formula & symmetry & system & method & E$_{form}$ [eV] \\
\hline
Zr$_4$Sn$_2$CN & Pmma & neutral vacancy on the N sublattice, μ_N at the N-rich limit & DFT (r2SCAN) & 4.4 \\
Cu$_2$MgSnTe$_4$ & I$\bar{4}$2m & neutral vacancy on the Te sublattice, μ_Te at the Te-rich limit & hybrid DFT (HSE06) & 1.8 \\
ScPtAl$_2$ & Cmcm & neutral vacancy on the Al sublattice, μ_Al at the Al-rich limit & DFT (r2SCAN) & 2.7 \\
Ba$_6$Ru$_3$O$_{14}$ & P3 & neutral vacancy on the O sublattice, μ_O at the O-rich limit & DFT (r2SCAN) & 2.0 \\
Mg$_{14}$Ag$_{13}$ & Pm$\bar{3}$m & neutral vacancy on the Mg sublattice, μ_Mg at the Mg-rich limit & DFT (r2SCAN) & 0.4 \\
UZr$_3$N$_4$ & P2/c & neutral vacancy on the N sublattice, μ_N at the N-rich limit & DFT (r2SCAN) & 3.8 \\
Y$_2$PtSi & Amm2 & neutral vacancy on the Y sublattice, μ_Y at the Y-rich limit & DFT (r2SCAN) & 3.8 \\
Ca$_3$IrO$_6$ & R$\bar{3}$ & neutral vacancy on the O sublattice, μ_O at the O-rich limit & DFT (r2SCAN) & 3.4 \\
LaThN$_2$ & R$\bar{3}$m & neutral vacancy on the N sublattice, μ_N at the N-rich limit & DFT (r2SCAN) & 4.1 \\
AgGa$_2$AsSe$_2$ & I$\bar{4}$m2 & neutral vacancy on the Ag sublattice, μ_Ag at the Ag-rich limit & r2SCAN+rVV10 & 0.3 \\
K2NiF4-type dirubidium manganese tetrafluoride & - & neutral vacancy on the Mn sublattice, μ_Mn at the Mn-rich limit & r2SCAN+U & 4.7 \\
Ni$_5$SiS$_2$ & I4/mmm & neutral vacancy on the S sublattice, μ_S at the S-rich limit & DFT (r2SCAN) & 2.3 \\
Hf$_4$MoC$_3$N$_2$ & R$\bar{3}$m & neutral vacancy on the N sublattice, μ_N at the N-rich limit & DFT (r2SCAN) & 3.4 \\
Ba$_2$Ir$_3$O$_8$ & C2/m & neutral vacancy on the O sublattice, μ_O at the O-rich limit & DFT (r2SCAN) & 3.1 \\
YCu2Te3 & C2/m & neutral Cu vacancy, Cu-rich & r2SCAN+rVV10 & 0.6 \\
2H-LiTaS$_2$ & - & neutral vacancy on the S sublattice, μ_S at the S-rich limit & DFT (r2SCAN) & 4.1 \\
cubic SrHfO3 & Pm-3m & neutral O vacancy, O-rich & DFT (r2SCAN) & 6.8 \\
Ag$_2$TeSe & Cm & neutral vacancy on the Te sublattice, μ_Te at the Te-rich limit & r2SCAN+rVV10 & 0.4 \\
CuPtTe$_4$ & P2/m & neutral vacancy on the Cu sublattice, μ_Cu at the Cu-rich limit & DFT (r2SCAN) & 0.7 \\
YMoN$_2$ & Pnma & neutral vacancy on the N sublattice, μ_N at the N-rich limit & DFT (r2SCAN) & 2.2 \\
RbSr2Nb3O10 & P4/mbm & neutral O vacancy, O-rich & DFT (r2SCAN) & 4.4 \\
magnesium metagermanate ilmenite & - & neutral vacancy on the O sublattice, μ_O at the O-rich limit & DFT (r2SCAN) & 5.4 \\
Mg$_2$NiIrO$_6$ & R3 & neutral vacancy on the O sublattice, μ_O at the O-rich limit & DFT (r2SCAN) & 3.2 \\
Cu3AsTe4 & I-42m & neutral Cu vacancy, Cu-rich & DFT (r2SCAN) & 0.4 \\